{"compound": "Si4O5N2/Si(001)", "system": "interstitial H (charge +1; 0.9 Å into the Si from the interface; nearest its centre are H at 0.0 Å, Si at 1.5 Å and O at 2.4 Å) in a stack", "method": "PBEsol on HSE06 geometries", "remark": "atoms' shifts narrowly missed their lab check; one small model of the interface", "initial-state Si 2p core-level shift (CLS) in binding energy due to the defect for a single atom at 2.7 Å from its centre (higher in value of 2 inequivalent sites there) [eV]": 1.01, "initial-state Si 2p BE with the defect minus that without it, for one atom 2.9 Å from the defect center [eV]": 0.21, "initial-state Si 2p BE with the defect minus that without it, for one atom 3.0 Å from the defect center [eV]": 0.25, "initial-state Si 2p BE with the defect minus that without it, for one atom 3.1 Å from the defect center [eV]": 0.20, "initial-state Si 2p BE with the defect minus that without it, for one atom 3.2 Å from the defect center [eV]": 0.34, "initial-state O 1s BE with the defect minus that without it, for one atom 3.2 Å from the defect center [eV]": 0.33}
{"compound": "substitutional Mg on the Ru site at the Σ5(310)[001] symmetric tilt grain boundary of CsCl-type RuAl", "system": "GB solute coverage = 1.18 atoms nm⁻²", "method": "PBEsol + Landauer transport", "remark": "the same calculation in r2SCAN missed its lab check on pure metals' clean boundaries; may not be converged", "solute-induced increase in specific grain boundary resistance [fΩ m²]": -0.15, "RA product [fΩ m²]": 2.09, "mean electron reflection probability [%]": 73.3, "specific Landauer conductance (per unit area) [×10¹⁵ S/m²]": 0.3504}
{"compound": "gaseous Co(NH2)", "system": "name: amidocobalt", "method": "ωB97X-D3(BJ)", "distance between Co and N [Å]": 1.812}
{"compound": "amorphous indium gallium oxide with an atomic In:Ga ratio of 2:1", "system": "In atom (bonded to 5 O; 2.93 Å from the defect) at an O vacancy (charge +2; the missing O was bonded to 2 In and 1 Ga; nearest metals Ga at 1.8 Å, In at 2.5 Å, In at 2.6 Å, In at 2.9 Å and In at 3.4 Å)", "method": "HSE06 on r2SCAN geometries", "remark": "such values missed their lab check, which had only other elements; a learned potential made the glass; includes a lasting rearrangement of the glass", "indium-115 quadrupolar coupling C_Q [MHz]": 211}
{"compound": "diffusion of the Al self-interstitial along the coincidence interface of RuAl(110) with Ta-terminated WC-type TaN(0001)", "system": "domain-matched at 6:10 surface unit cells, 24.7° twist, TaN carrying strains of 1.6% and -0.5%", "method": "RPBE", "remark": "the same calculation in r2SCAN missed its lab check; an idealized interface", "migration barrier Em, [001] direction [eV]": 1.24, "migration barrier Em, [1-10] direction [eV]": 1.24}
{"compound": "a-Al2O3 with 7.2 F/nm²", "system": "reaction [C6H7N]* + MoO2Cl2 → [C6H7N]·MoO2Cl2 at a full inhibitor layer of aniline (bound by aniline → aniline*; 0.9 per nm²), lateral cell area 1.11 nm², under 10 Pa of gas", "method": "transition-state theory on HSE06-D3(BJ)//r2SCAN+rVV10", "remark": "not checked against measurements; one patch of a glass that a learned potential made; the slab has a lower form; with estimated vibrations", "Arrhenius parameter Ea for the rate constant from the adsorbed state at 400 °C [eV]": 1.57, "log10 of the forward rate constant from the adsorbed state (s⁻¹) at 400 °C": 1.5, "log10 of the rate constant of the reverse reaction in s⁻¹ at 400 °C": 12.7, "Arrhenius-form activation energy for release of the gaseous product from the surface at 400 °C [eV]": 1.07, "base-10 logarithm of the product desorption rate constant in s⁻¹ at 400 °C": 10.3, "log10 γ (γ = reaction probability per collision) at 400 °C": -10.5}
{"compound": "vacancy-compensated Y-doped Pca2₁ ZrO2, Y on 6.25% of cation sites and vacancies on 1.56% of O sites", "system": "biaxially strained (-2%) (111) film, single Zr30Y2O63 SQS, coherent polarization reversal through the tetragonal structure", "method": "HSE06 on r2SCAN+rVV10 geometries", "calculated E_gap (at the transition state) [eV]": 5.14}
{"compound": "amorphous indium gallium oxide with an atomic In:Ga ratio of 3:1", "system": "O atom (neighbours Ga at 1.90 Å (which has 4 O), In at 2.24 Å (5 O), In at 2.24 Å (6 O), In at 2.30 Å (6 O)), non-defective cell, melt-quench realization 2, spectrum broadened by 1 eV, photon energies calibrated using the experimental ZnO peak", "method": "r2SCAN with half a core hole", "remark": "not checked against measurements; a learned potential made the glass", "peak absorption cross section at the oxygen K edge (1st peak out of 2) [Mb]": 1.39, "oxygen K-edge photoabsorption cross section at peak 2 of 2 [Mb]": 0.94}
{"compound": "monoclinic HfO2", "space_group": "P21/c", "system": "Hg on Hf's site, net spin 1 μB at charge +1 and 0 μB at charge 0", "method": "r2SCAN + one-dimensional multiphonon theory with HSE06 coupling", "remark": "the host also self-traps holes; such values missed their lab check badly, and real capture can be far faster", "hole capture cross section by direct multiphonon emission at 300 K for the defect in charge state 0 [cm²]": 2.3e-15}
{"compound": "the reaction MoN* → Mo* + N* on Mo(111)", "method": "optB88-vdW//rev-vdW-DF2", "remark": "the same calculation in rev-vdW-DF2 missed its lab check", "intrinsic activation energy of the surface step, from the adsorbed reactant [eV]": 0.78}
{"compound": "HfOsGe", "space_group": "P-62m", "system": "relaxed using the r2SCAN functional", "method": "LAK + Boltzmann transport with a constant mean free path", "remark": "the same calculation in r2SCAN missed its lab check; so anisotropic that a polycrystal's value can lie far from the mean", "nH(295 K) from the magnitude of the mean Hall coefficient [×10²² cm⁻³]": 0.773, "Hall mobility at 295 K divided by the mean free path in nm [cm² V⁻¹ s⁻¹]": 5.02}
{"compound": "gaseous tetrakis(ethylmethylamido)hafnium (Hf(NEtMe)4)", "system": "N atom (bonded to 2 C and Hf; one of 4 alike), isolated-molecule calculation", "method": "r2SCAN ΔSCF on r2SCAN+rVV10 geometries", "remark": "its lab check passed, but lacked some of these elements", "N 1s core ionization energy (vacuum-level reference, calibrated using one measured peak) [eV]": 402.76, "N 1s core-level shift with respect to N bound to 3 H atoms in gaseous NH3 [eV]": -2.76, "initial-state contribution to the nitrogen 1s chemical shift from nitrogen with 3 bonded hydrogen neighbours in NH3 vapour [eV]": -0.43, "final-state contribution to the N 1s core-level shift relative to N bonded to 3 H in gas-phase NH3 [eV]": -2.33}